DFT results

crystal; space group; system; theory; remark; result
IrO2 (iridium dioxide); P4_2/mnm; substitutional Ge on the O site (Ge_O), chemical potentials bounded by the elemental phases or spontaneous vacancy formation, competing compounds not considered; optB86b-vdW on r2SCAN geometries; not checked against measurements; "dissolution energy of Ge from bulk Ge (Ir-rich) 3.92 eV; dissolution energy of Ge from bulk Ge (O-rich) 5.34 eV"
TaN (tantalum mononitride); P-62m; substitutional Co on the Ta site (Co_Ta), most stable of the symmetry-inequivalent sites; RPBE on r2SCAN geometries; "not checked against measurements; may not be converged with the cell's size"; defect formation energy of dissolved Co, chemical potentials fixed by bulk Co and bulk Ta 2.85 eV
TiSi2 (titanium disilicide); Cmcm; substitutional Ru on the Ti site (Ru_Ti), chemical potentials bounded by the elemental phases or spontaneous vacancy formation, competing compounds not considered; PBEsol on r2SCAN geometries; not checked against measurements; "dissolution energy of Ru from bulk Ru (Ti-rich) 2.05 eV; dissolution energy of Ru from bulk Ru (Si-rich) 0.03 eV"
PtAl2 (platinum dialuminide); Fm-3m; substitutional Ge on the Al site (Ge_Al); optB86b-vdW on r2SCAN geometries; not checked against measurements; defect formation energy of dissolved Ge, chemical potentials fixed by bulk Ge and bulk Al 0.73 eV
Ti2CN; I4_1/amd; substitutional Ga on the C site (Ga_C), ordered alloy; RPBE on r2SCAN geometries; not checked against measurements; Ga impurity formation energy, referenced to bulk Ga and diamond 4.89 eV
Ni3Si (trinickel silicide); Pm-3m; substitutional Nb on the Ni site (Nb_Ni), chemical potentials bounded by the elemental phases or spontaneous vacancy formation, competing compounds not considered; RPBE on r2SCAN geometries; not checked against measurements; "dissolution energy of Nb from bulk Nb (Ni-rich) 1.01 eV; dissolution energy of Nb from bulk Nb (Si-rich) 0.44 eV"
AuAl2 (purple gold); Fm-3m; substitutional Be on the Al site (Be_Al); PBEsol on r2SCAN geometries; not checked against measurements; defect formation energy of dissolved Be, chemical potentials fixed by bulk Be and bulk Al 0.93 eV
interstitial Cr impurity in hydrogenated silicon carbonitride dielectric (amorphous SiCN:H, [H] = 39 at.%); -; q = +2 e, Fermi level in mid-gap, arithmetic mean over the global-minimum sites of the cells; r2SCAN meta-GGA; "not checked against measurements; the glass is a bond-switching model; the glass settled further in some cells"; "solution energy relative to bulk Cr 3.31 eV; E_sol (ref. free Cr atom) -0.18 eV"